compound, case, theory, remark, "transition-state level on the energy profile, with the gas-phase reactant as zero [eV]"
reaction Ru(CH2CHCHCH2)(PhEt)* → Ru(PhEt)* + CH2CHCHCH2* on Ru(10-15) precovered with 11.8 H per nm², "1.69 nm² cell, PhEt: ethylbenzene", r2SCAN+rVV10//rev-vdW-DF2, the same calculation in rev-vdW-DF2 missed its lab check on clean surfaces' barriers, -3.06